Simulation summary

With LAK on r2SCAN geometries, we obtain for the nearest metal to an H on metal at an O vacancy holding one H (charge -1; with two electrons trapped on metals) in In-Zn-O in the amorphous phase (In:Zn at. ratio 5:1) (remark: such values missed their lab check, which had only other elements; a learned potential made the glass; most sites may ionize in a larger cell; some sites aren't minima in HSE06; most sites are probably less stable than at charge +1) a size of the quadrupole coupling C_Q of ¹¹⁵In (mean over 11 sites where that is In) of 294 MHz, a size of the quadrupole coupling C_Q of ¹¹⁵In (lowest of 11 sites where that is In) of 152 MHz, a size of the quadrupole coupling C_Q of ¹¹⁵In (highest of 11 sites where that is In) of 425 MHz, a scatter (1σ) of the size of the quadrupole coupling C_Q of ¹¹⁵In (over 11 sites where that is In) of 101 MHz, a size of the quadrupole coupling C_Q of ¹¹⁵In (mean over the 7 sites where it's bonded to 4 O and 1 H) of 322 MHz and a size of the quadrupole coupling C_Q of ¹¹⁵In (mean over the 3 sites where it's bonded to 5 O and 1 H) of 186 MHz. Calculations on a Zn atom (bonded to 4 O and 1 H; to 4 O without the defect; 2.19 Å from the defect) at interstitial H (charge -1; as H on metal; nearest metals In at 1.8 Å, Zn at 2.2 Å, Zn at 2.5 Å, In at 2.7 Å and In at 3.0 Å) in In-Zn-O in the amorphous phase (In:Zn at. ratio 2:1) with r²SCAN (remark: not checked against measurements; a learned potential made the glass; usually not the lowest form at this charge; includes a lasting rearrangement of the glass; without the cell's charged background, about 0.2 eV higher per unit of positive charge; with the core hole its sign may differ) yield an initial-state Zn 1s binding-energy shift (relative to its element's mean in the defect-free film) of -0.17 eV and an initial-state Zn 1s binding-energy shift (relative to the same atom without the defect) of 0.01 eV. With HSE06 on r2SCAN geometries, we obtain for an O atom (bonded to 1 In, 2 Ga and 1 Zn; 3.65 Å from the defect) at an O vacancy (charge +2; the missing O was bonded to 1 In and 2 Zn; nearest metals Zn at 2.0 Å, In at 2.0 Å, Zn at 2.1 Å, Ga at 3.5 Å and In at 3.7 Å) in amorphous phase of In-Ga-Zn-O with 1:2:1 cation stoichiometry (remark: such values missed their lab check; a learned potential made the glass; includes a lasting rearrangement of the glass) a quadrupole coupling C_Q of ¹⁷O of -2.62 MHz. With r2SCAN on HSE06 geometries, we obtain for C on O's site next to a vacancy of O in HfO2 in Pca21 (charge +1, spin 1/2, on the O site with 4 Hf at a mean 2.18 Å and the O site with 4 Hf at a mean 2.18 Å, about C1 symmetry, nucleus: Hf with 6 O at 2.06 to 2.25 Å and 1 C at 2.32 Å, 2.32 Å from the atom with the most spin) (remark: this charge is never the stable one; the electron may be partly the host's own) a net spin on the atom (in its Voronoi cell) of 0.042 electrons. With r²SCAN, we obtain for In-site Al in bixbyite indium oxide (charge +1, C2 symmetry, atom: the defect's Al, with 6 O as neighbours) an on-site force constant (stiffest axis, with all other atoms held) of 14.3 eV/Å², an on-site force constant (middle axis, with all other atoms held) of 11.4 eV/Å² and an on-site force constant (softest axis, with all other atoms held) of 10.6 eV/Å². Calculations on Fe on Ga's site next to a vacancy of Ga in wurtzite GaN in P63mc (net spin 6 μB at charge -2 and 5 μB at charge -3, in a metastable form at charge -3) with HSE (remark: the spin is unsure; such energies were too low in their lab check) yield a vertical emission energy if radiative (electron capture at charge -2) of 0.35 eV, a vertical photoionization energy (electron release from charge -3) of 1.55 eV, a vertical emission energy if radiative (hole capture at charge -3) of 1.66 eV and a vertical photoionization energy (hole release from charge -2) of 2.86 eV. Calculations on a freestanding 3.1-nm-thick (110)-oriented thin film of Sc-Al compound ScAl in Pm-3m, No. 221 (number of atomic layers: 13, T: 300 K, transport axis: [1-10]) with PBEsol on rescaled r2SCAN geometries (remark: not checked against measurements) yield a ballistic conductance per width of 15.0 G₀/nm, a ballistic conductance per cross-sectional area of 0.377 ×10¹⁵ S/m², a ratio to the bulk's ballistic conductance per area of 0.990 and a ratio to the bulk's conductivity (at the same constant relaxation time) of 0.820. With r2SCAN with semicore states, we obtain for an O atom (bonded to 1 In and 2 Ga at 1.84 to 2.13 Å) in amorphous In-Ga oxide (In:Ga = 1:5) (defect-free, quenched sample 5) (remark: such values missed their lab check; a learned potential made the glass) a quadrupole coupling C_Q of ¹⁷O of 5.58 MHz. With GGA-PBEsol, we obtain for adsorbed B* on the (111) facet of copper (Cu) in Fm-3m, No. 225 ((332) vicinal without reconstruction, B step (close-packed, triangular microfacet), terrace 11.7 Å wide, θ = 1 B/7.6 Å of step, terrace-centre hcp hollow, B–Cu coordination 3) a height above the unrelaxed terrace of 1.10 Å and a shortest B-Cu distance of 1.90 Å. With r2SCAN-D4//ωB97X-D3(BJ), we obtain for the gas-phase protolysis Pt(MeCp)(CH3)(NH2)2 + NH3 → Pt(MeCp)(NH2)3 + CH4 (remark: the same calculation in ωB97M-V missed its lab check on activation energies) an activation enthalpy at 298 K (from separated reactants, singlet path) of 166.4 kJ/mol. With HSE06 on r2SCAN geometries, we obtain for a Ga atom (neighbours O at 1.80, 1.86 and 1.92 Å; H at 1.62 Å; nearest metal Zn at 2.89 Å; 1.6 Å from the defect) at an O vacancy holding two H (charge +2; as one H on metal and a hydroxyl; the missing O was bonded to 1 Ga and 3 Zn; nearest metals Ga at 1.6 Å, Zn at 2.1 Å, Zn at 2.1 Å, Zn at 2.6 Å and In at 3.4 Å) in amorphous In-Ga-Zn oxide (In:Ga:Zn = 1:3:6) (remark: such values missed their lab check; a learned potential made the glass) a quadrupole coupling C_Q of ⁷¹Ga of -18.4 MHz and a field-gradient asymmetry η of 0.82. Calculations on the reaction CCl4(g) → CCl3* + Cl* (dissociative adsorption; CCl3 goes to the As atom and Cl to the Ga atom) at the two atoms of one dimer (bare Ga and bare As) on clean GaAs(001)-c(4×4)α surface (for the centre dimer of a block in a cell of 1.28 nm²) with rev-vdW-DF2//r2SCAN+rVV10 (remark: r2SCAN+rVV10 missed its lab check on barriers) yield an activation barrier (from the adsorbed state) of 0.34 eV, a transition-state energy (relative to the separated reactants) of -0.17 eV, a reverse barrier of 1.47 eV and an overall barrier (largest rise from any state to a later one) of 0.34 eV. Calculations on a hydroxyl's O at an O vacancy holding two H (charge +2) in amorphous In-Ga-Zn oxide (In:Ga:Zn = 2:1:3) with LAK ΔSCF on r2SCAN geometries (remark: a learned potential made the glass; some sites include a lasting rearrangement of the glass) yield a scatter (1σ) of the core-level O 1s binding-energy shift (over 7 sites) of 0.39 eV. With LAK on r2SCAN geometries, we obtain for an O atom (bonded to 1 Ga and 3 Zn; 2.73 Å from the defect) at an O vacancy (charge +2; the missing O was bonded to 1 Ga and 2 Zn; nearest metals Ga at 2.4 Å, Zn at 2.7 Å, Zn at 2.7 Å, Zn at 2.7 Å and Zn at 2.8 Å) in Ga-Zn-O in the amorphous phase (Ga:Zn at. ratio 1:5) (remark: such values missed their lab check; a learned potential made the glass) a quadrupole coupling C_Q of ¹⁷O of -2.86 MHz. With PBEsol on r2SCAN geometries, we obtain for an additional niobium atom in the amorphous W64B20N16 matrix (initial guess: largest voids, structure relaxed, mean across sites) (remark: not checked against measurements; a learned potential made the glass) a solution energy (against bulk Nb) of -0.19 eV. Calculations on an O atom (of a hydroxyl; neighbours Ga at 1.89 Å (which has 4 O), Ga at 1.89 Å (3 O); H at 0.973 Å; 0.97 Å from the defect) at an O vacancy holding two H (charge +2; as one H on metal and a hydroxyl; the missing O was bonded to 3 Ga; nearest metals Ga at 1.8 Å, Ga at 2.0 Å, Ga at 2.2 Å, Ga at 3.1 Å and Zn at 3.6 Å) in amorphous Ga-Zn oxide (Ga:Zn = 5:1) with LAK ΔSCF on r2SCAN geometries (remark: a learned potential made the glass; without the cell's charged background, about 0.2 eV higher per unit of positive charge) yield a core-level O 1s binding-energy shift (relative to its element's mean in the defect-free film) of 2.23 eV.